DFT results

* TiVRu in I4mm, Nb substituting for Ti, 1 in 9: r²SCAN mean density of states in a window of roughly ±0.4 eV centred on E$_F$ 0.488 states/eV per atom
* Ta3W5 in Im-3m, Nb substituting for Ta, 1 in 12: r2SCAN+SOC mean density of states in a window of roughly ±0.4 eV centred on E$_F$ 0.533 states/eV per atom
* orthorhombic tantalum niobium tungsten selenide (Ta$_2$NbWSe$_8$) in Pmm2, No. 25: HSE mean density of states in a window of roughly ±0.4 eV centred on E$_F$ 0.407 states/eV per atom
* orthorhombic tantalum cobalt silicide (TaCoSi) in Pnma, No. 62, neutral Ta vacancy, 24-atom simulation cell: HSE mean density of states in a window of roughly ±0.4 eV centred on E$_F$ 0.369 states/eV per atom
* triclinic intermetallic Pt$_6$Cu$_5$ in P1, No. 1, Zn replacing Cu (site 4 of 5), site fraction 1/15: GGA-PBEsol mean density of states in a window of roughly ±0.4 eV centred on E$_F$ 0.710 states/eV per atom
* tetragonal intermetallic RuSn$_2$ in I4/mcm, No. 140, Os replacing Ru, site fraction 1/8: r2SCAN+SOC mean density of states in a window of roughly ±0.4 eV centred on E$_F$ 0.622 states/eV per atom
* tetragonal rhodium germanide (Rh$_5$Ge$_7$) in I4mm, No. 107, As replacing Ge (site 1 of 3), site fraction 1/21: HSE mean density of states in a window of roughly ±0.4 eV centred on E$_F$ 0.284 states/eV per atom
* orthorhombic Hf$_6$TiMoC$_6$N$_2$ in Imm2, No. 44: MS-PBEl mean density of states in a window of roughly ±0.4 eV centred on E$_F$ 0.289 states/eV per atom, excess enthalpy over a mechanical mixture of Amm2 Hf$_3$MoC$_3$N and Amm2 Hf$_3$TiC$_3$N 1.466 meV per atom
* α-Sn, substitutional Mg, site fraction 1/32: optB88-vdW (remark: doubtful) mean density of states in a window of roughly ±0.4 eV centred on E$_F$ 0.298 states/eV per atom
* tetragonal intermetallic TaNi$_2$Al$_3$ in P4/mmm, No. 123, neutral Al interstitial, 24-atom simulation cell: r2SCAN+rVV10 (remark: doubtful: a label or description may not fit the structure that was computed) mean density of states in a window of roughly ±0.4 eV centred on E$_F$ 0.296 states/eV per atom
* tetragonal zirconium silver selenide (Zr$_2$AgSe$_4$) in I4$_1$/amd, No. 141, W replacing Zr, site fraction 1/8: GGA-PBEsol (remark: doubtful: the average over energy may be far from the value at the Fermi level itself, and can even change the other way) mean density of states in a window of roughly ±0.4 eV centred on E$_F$ 0.240 states/eV per atom
* HfTaC2 in R-3m, neutral Ta-on-Hf antisite, 28-atom cell: GGA-PBEsol mean density of states in a window of roughly ±0.4 eV centred on E$_F$ 0.271 states/eV per atom
* hexagonal chromium vanadium tungsten nitride (CrV$_2$WN$_4$) in P$\bar{6}$m2, No. 187, S replacing N (next to 3 V and 3 W), site fraction 1/16: GGA-PBEsol mean density of states in a window of roughly ±0.4 eV centred on E$_F$ 0.519 states/eV per atom
* tetragonal intermetallic Zr$_2$AgAl$_2$ in P4/mbm, No. 127: r²SCAN mean density of states in a window of roughly ±0.4 eV centred on E$_F$ 0.460 states/eV per atom
* hexagonal ordered MnAs$_{0.5}$Sb$_{0.5}$ in P$\bar{6}$m2, No. 187: r²SCAN mean density of states in a window of roughly ±0.4 eV centred on E$_F$ 0.465 states/eV per atom, near-E$_F$ spin polarization 2.45 %, maximum site-projected spin moment 3.337 Bohr magnetons
* tetragonal intermetallic ScHf$_2$Pt$_2$ in P4/mbm, No. 127, neutral Hf-on-Sc antisite defect, 30-atom simulation cell: DFT-LDA mean density of states in a window of roughly ±0.4 eV centred on E$_F$ 0.949 states/eV per atom
* cubic zirconium cobalt boride (Zr$_2$Co$_6$B) in Fm$\bar{3}$m, No. 225, neutral Zr vacancy, 36-atom simulation cell: r2SCAN+rVV10 mean density of states in a window of roughly ±0.4 eV centred on E$_F$ 0.601 states/eV per atom, near-E$_F$ spin polarization -70.71 %, net μ$_{spin}$ per cell 15.12 Bohr magnetons, maximum site-projected spin moment 0.960 Bohr magnetons
* hexagonal titanium iridium nickel silicide (Ti$_3$Ir$_2$NiSi$_3$) in P$\bar{6}$2m, No. 189: HSE mean density of states in a window of roughly ±0.4 eV centred on E$_F$ 0.475 states/eV per atom
* orthorhombic TaW$_3$S$_4$Se$_4$ in Pmm2, No. 25: DFT-LDA mean density of states in a window of roughly ±0.4 eV centred on E$_F$ 0.290 states/eV per atom
* Hf2WAl3 in R-3m, Si substituting for Al, 1 in 12: DFT-LDA mean density of states in a window of roughly ±0.4 eV centred on E$_F$ 0.644 states/eV per atom
* TiAlO3 in Pnma: PBEsol+SOC mean density of states in a window of roughly ±0.4 eV centred on E$_F$ 0.447 states/eV per atom, maximum site-projected spin moment 0.911 Bohr magnetons, maximum absolute m$_{orb}$ over all atomic sites 0.032 Bohr magnetons
* monoclinic Sc$_5$SbSe$_5$ in C2/m, No. 12: r²SCAN mean density of states in a window of roughly ±0.4 eV centred on E$_F$ 0.378 states/eV per atom
* Hf2TlC in P63/mmc: OFR2 mean density of states in a window of roughly ±0.4 eV centred on E$_F$ 0.275 states/eV per atom
* tetragonal Ag$_2$ZnAsS$_4$ in I$\bar{4}$, No. 82, neutral Ag-on-As antisite defect, 32-atom simulation cell: r2SCAN+D3(BJ)-ATM mean density of states in a window of roughly ±0.4 eV centred on E$_F$ 0.226 states/eV per atom
* rhombohedral vanadium zinc nitride (V$_2$ZnN) in R$\bar{3}$m, No. 166, neutral Zn vacancy, 28-atom simulation cell: WC mean density of states in a window of roughly ±0.4 eV centred on E$_F$ 0.665 states/eV per atom
* hexagonal hafnium zinc indium nitride (Hf$_4$ZnInN$_2$) in P$\bar{6}$m2, No. 187, Al replacing Zn, site fraction 1/4: GGA-PBEsol mean density of states in a window of roughly ±0.4 eV centred on E$_F$ 0.331 states/eV per atom
* tetragonal ordered TiMnCoGa$_{0.5}$Al$_{0.5}$ in P$\bar{4}$m2, No. 115: r2SCAN+rVV10 (remark: doubtful) mean density of states in a window of roughly ±0.4 eV centred on E$_F$ 0.796 states/eV per atom, near-E$_F$ spin polarization -34.32 %, maximum site-projected spin moment 3.551 Bohr magnetons
* trigonal Y$_9$Al$_3$S$_2$O in P$\bar{3}$m1, No. 164: DFT-LDA mean density of states in a window of roughly ±0.4 eV centred on E$_F$ 0.626 states/eV per atom
* trigonal Zr$_3$NiAuCuAl$_3$ in P3, No. 143, neutral Al vacancy, 27-atom simulation cell: GGA-PBEsol mean density of states in a window of roughly ±0.4 eV centred on E$_F$ 0.653 states/eV per atom
* Ca5Cu2Cd in Fmmm: HSE03 mean density of states in a window of roughly ±0.4 eV centred on E$_F$ 0.595 states/eV per atom
* L12 PtCu$_3$: DFT-LDA mean density of states in a window of roughly ±0.4 eV centred on E$_F$ 0.456 states/eV per atom
* tetragonal intermetallic Ti$_4$Pd$_4$Zn in I4/mmm, No. 139, neutral Ti vacancy, 27-atom simulation cell: GGA-PBEsol mean density of states in a window of roughly ±0.4 eV centred on E$_F$ 0.933 states/eV per atom